Simulation summary

[Boltzmann equation in PBEsol] MnO2 (space group I4/m), temperature: 300 (remark: without scattering by spins): average lattice thermal conductivity at room temperature from the Boltzmann transport equation (PBEsol) = 47.67 W/m-K, PBEsol Boltzmann-transport lattice thermal conductivity κ_l along the lowest-κ direction at room temperature = 30.99 W/m-K, PBEsol-BTE phonon thermal conductivity anisotropy factor (maximum/minimum) at room temperature = 2.62; vs observed: thermal conductivity = 0.65 W/(m K) (α, 300 K, n-type, hydrothermally synthesized sample)
[Boltzmann equation in PBEsol] ordered Mg0.5Hg0.5Te (space group I-42d, no. 122), temperature: 300: average lattice thermal conductivity at room temperature from the Boltzmann transport equation (PBEsol) = 0.90 W/m-K, PBEsol Boltzmann-transport lattice thermal conductivity κ_l along the lowest-κ direction at room temperature = 0.90 W/m-K, PBEsol-BTE phonon thermal conductivity anisotropy factor (maximum/minimum) at room temperature = 1.01, average phonon linewidth-to-frequency ratio at room temperature from the Boltzmann transport equation with PBEsol = 4.03 %, relative contribution of phonon coherences to the lattice thermal conductivity at room temperature (BTE, PBEsol) = 8.75 %
[Boltzmann equation in PBEsol] Ba2ZnSe3 (space group Pnma, no. 62), temperature: 300: average lattice thermal conductivity at room temperature from the Boltzmann transport equation (PBEsol) = 1.32 W/m-K, PBEsol Boltzmann-transport lattice thermal conductivity κ_l along the lowest-κ direction at room temperature = 1.01 W/m-K, PBEsol-BTE phonon thermal conductivity anisotropy factor (maximum/minimum) at room temperature = 1.87, average phonon linewidth-to-frequency ratio at room temperature from the Boltzmann transport equation with PBEsol = 2.00 %, relative contribution of phonon coherences to the lattice thermal conductivity at room temperature (BTE, PBEsol) = 12.00 %
[Boltzmann equation in PBEsol] chalcopyrite CuGaTe2 (space group I-42d, no. 122), temperature: 300: average lattice thermal conductivity at room temperature from the Boltzmann transport equation (PBEsol) = 12.92 W/m-K, PBEsol Boltzmann-transport lattice thermal conductivity κ_l along the lowest-κ direction at room temperature = 12.91 W/m-K, PBEsol-BTE phonon thermal conductivity anisotropy factor (maximum/minimum) at room temperature = 1.00, average phonon linewidth-to-frequency ratio at room temperature from the Boltzmann transport equation with PBEsol = 1.02 %, relative contribution of phonon coherences to the lattice thermal conductivity at room temperature (BTE, PBEsol) = 1.42 %; vs observed: thermal conductivity = 0.064 W/(cm K), or 6.4 W/(m K) (chalcopyrite)
[Boltzmann equation in PBEsol] Mg2PN3 (space group Cmc21), temperature: 300, grain: 20: average lattice thermal conductivity at room temperature from the Boltzmann transport equation (PBEsol) = 25.60 W/m-K, PBEsol Boltzmann-transport lattice thermal conductivity κ_l along the lowest-κ direction at room temperature = 20.86 W/m-K, PBEsol-BTE phonon thermal conductivity anisotropy factor (maximum/minimum) at room temperature = 1.42, average phonon linewidth-to-frequency ratio at room temperature from the Boltzmann transport equation with PBEsol = 0.96 %, relative contribution of phonon coherences to the lattice thermal conductivity at room temperature (BTE, PBEsol) = 1.58 %, average lattice thermal conductivity for a grain size of 20 nm at room temperature (BTE, PBEsol) = 7.81 W/m-K
[Boltzmann equation in PBEsol] MgAl2GeN4 (space group I-42m, no. 121), temperature: 300: average lattice thermal conductivity at room temperature from the Boltzmann transport equation (PBEsol) = 83.49 W/m-K, PBEsol Boltzmann-transport lattice thermal conductivity κ_l along the lowest-κ direction at room temperature = 81.35 W/m-K, PBEsol-BTE phonon thermal conductivity anisotropy factor (maximum/minimum) at room temperature = 1.04, average phonon linewidth-to-frequency ratio at room temperature from the Boltzmann transport equation with PBEsol = 0.27 %, relative contribution of phonon coherences to the lattice thermal conductivity at room temperature (BTE, PBEsol) = 0.32 %
[Boltzmann equation in PBEsol] CaRh2O4 (space group Pnma), temperature: 300, grain: 20: average lattice thermal conductivity at room temperature from the Boltzmann transport equation (PBEsol) = 9.25 W/m-K, PBEsol Boltzmann-transport lattice thermal conductivity κ_l along the lowest-κ direction at room temperature = 5.16 W/m-K, PBEsol-BTE phonon thermal conductivity anisotropy factor (maximum/minimum) at room temperature = 3.01, average phonon linewidth-to-frequency ratio at room temperature from the Boltzmann transport equation with PBEsol = 2.39 %, relative contribution of phonon coherences to the lattice thermal conductivity at room temperature (BTE, PBEsol) = 5.13 %, average lattice thermal conductivity for a grain size of 20 nm at room temperature (BTE, PBEsol) = 3.87 W/m-K
[Boltzmann equation in PBEsol] Sc4Ga2O (space group Fd-3m, no. 227), temperature: 300, grain: 20 (remark: without scattering by electrons; metallic, and in good metals electrons carry most of the heat; the lattice part leaves out scattering by electrons, so may be too high): average lattice thermal conductivity at room temperature from the Boltzmann transport equation (PBEsol) = 2.27 W/m-K, PBEsol Boltzmann-transport lattice thermal conductivity κ_l along the lowest-κ direction at room temperature = 2.27 W/m-K, PBEsol-BTE phonon thermal conductivity anisotropy factor (maximum/minimum) at room temperature = 1.00, average lattice thermal conductivity for a grain size of 20 nm at room temperature (BTE, PBEsol) = 1.27 W/m-K
[Boltzmann equation in PBEsol] CdZn4Se4S (space group Imm2), temperature: 300: average lattice thermal conductivity at room temperature from the Boltzmann transport equation (PBEsol) = 9.64 W/m-K, PBEsol Boltzmann-transport lattice thermal conductivity κ_l along the lowest-κ direction at room temperature = 8.37 W/m-K, PBEsol-BTE phonon thermal conductivity anisotropy factor (maximum/minimum) at room temperature = 1.27, average phonon linewidth-to-frequency ratio at room temperature from the Boltzmann transport equation with PBEsol = 1.40 %, relative contribution of phonon coherences to the lattice thermal conductivity at room temperature (BTE, PBEsol) = 2.00 %
[Boltzmann equation in PBEsol] MgVO3 (space group Cmcm, no. 63), temperature: 300 (remark: without scattering by spins): average lattice thermal conductivity at room temperature from the Boltzmann transport equation (PBEsol) = 10.62 W/m-K, PBEsol Boltzmann-transport lattice thermal conductivity κ_l along the lowest-κ direction at room temperature = 9.09 W/m-K, PBEsol-BTE phonon thermal conductivity anisotropy factor (maximum/minimum) at room temperature = 1.30
[Boltzmann equation in PBEsol] Hf2InN (space group P63/mmc, no. 194), temperature: 300, grain: 20 (remark: without scattering by electrons; metallic, and in good metals electrons carry most of the heat; the lattice part leaves out scattering by electrons, so may be too high): average lattice thermal conductivity at room temperature from the Boltzmann transport equation (PBEsol) = 20.38 W/m-K, PBEsol Boltzmann-transport lattice thermal conductivity κ_l along the lowest-κ direction at room temperature = 10.95 W/m-K, PBEsol-BTE phonon thermal conductivity anisotropy factor (maximum/minimum) at room temperature = 2.29, average lattice thermal conductivity for a grain size of 20 nm at room temperature (BTE, PBEsol) = 6.41 W/m-K
[Boltzmann equation in PBEsol] sulvanite-type Cu3NbTe4, temperature: 300: average lattice thermal conductivity at room temperature from the Boltzmann transport equation (PBEsol) = 5.53 W/m-K, PBEsol Boltzmann-transport lattice thermal conductivity κ_l along the lowest-κ direction at room temperature = 5.53 W/m-K, PBEsol-BTE phonon thermal conductivity anisotropy factor (maximum/minimum) at room temperature = 1.00, average phonon linewidth-to-frequency ratio at room temperature from the Boltzmann transport equation with PBEsol = 0.91 %, relative contribution of phonon coherences to the lattice thermal conductivity at room temperature (BTE, PBEsol) = 1.03 %
[Boltzmann equation in PBEsol] calcite LuBO3 (space group R-3c, no. 167), temperature: 300: average lattice thermal conductivity at room temperature from the Boltzmann transport equation (PBEsol) = 7.65 W/m-K, PBEsol Boltzmann-transport lattice thermal conductivity κ_l along the lowest-κ direction at room temperature = 7.47 W/m-K, PBEsol-BTE phonon thermal conductivity anisotropy factor (maximum/minimum) at room temperature = 1.07, average phonon linewidth-to-frequency ratio at room temperature from the Boltzmann transport equation with PBEsol = 1.90 %, relative contribution of phonon coherences to the lattice thermal conductivity at room temperature (BTE, PBEsol) = 3.03 %
[Boltzmann equation in PBEsol] MoO(PO4) (space group Cc, no. 9), temperature: 300 (remark: without scattering by spins): average lattice thermal conductivity at room temperature from the Boltzmann transport equation (PBEsol) = 4.16 W/m-K, PBEsol Boltzmann-transport lattice thermal conductivity κ_l along the lowest-κ direction at room temperature = 2.44 W/m-K, PBEsol-BTE phonon thermal conductivity anisotropy factor (maximum/minimum) at room temperature = 2.49
[Boltzmann equation in PBEsol] MgHg2Te3 (space group Cc, no. 9), temperature: 300: average lattice thermal conductivity at room temperature from the Boltzmann transport equation (PBEsol) = 0.72 W/m-K, PBEsol Boltzmann-transport lattice thermal conductivity κ_l along the lowest-κ direction at room temperature = 0.585 W/m-K, PBEsol-BTE phonon thermal conductivity anisotropy factor (maximum/minimum) at room temperature = 1.38, average phonon linewidth-to-frequency ratio at room temperature from the Boltzmann transport equation with PBEsol = 5.11 %
[Boltzmann equation in PBEsol] HgAlSbTe (space group R3m, no. 160), temperature: 300: average lattice thermal conductivity at room temperature from the Boltzmann transport equation (PBEsol) = 2.41 W/m-K, PBEsol Boltzmann-transport lattice thermal conductivity κ_l along the lowest-κ direction at room temperature = 1.63 W/m-K, PBEsol-BTE phonon thermal conductivity anisotropy factor (maximum/minimum) at room temperature = 1.71, average phonon linewidth-to-frequency ratio at room temperature from the Boltzmann transport equation with PBEsol = 3.40 %, relative contribution of phonon coherences to the lattice thermal conductivity at room temperature (BTE, PBEsol) = 2.13 %